Calculated properties

gaseous SiF3(hmds), name: (bis(trimethylsilyl)amino)trifluorosilane; ωB97X-D3(BJ); central Si partial charge (Hirshfeld): 0.59 e; Hirshfeld charge q(F) per atom: -0.19 e; Hirshfeld charge of the N(SiMe₃)₂ ligand: -0.04 e